First-principles data

When IrFe4 (No. 87) (under biaxial strain of -1.2% in the (100) plane) is calculated with PBEsol+DMFT, the maximum dynamically screened moment of a d shell in the paramagnetic state is 1.927 Bohr magnetons and the maximum instantaneous local moment of a d shell is 2.416 Bohr magnetons.